Computed values

α-cristobalite SiO2(101) with 4.9 Si-CH3 per nm², etch step (*O)3Si(CH3) + HF(g) + HF(g) → (*O)2SiF(CH3) + *OH + HF(g) (HF breaking the Si-O back bond, with a second HF as the proton's relay), 1.63 nm² cell / r2SCAN+rVV10 / equilibrium length of the product's new Si-F bond: 1.62 Å / equilibrium length of the product's new O-H bond: 0.96 Å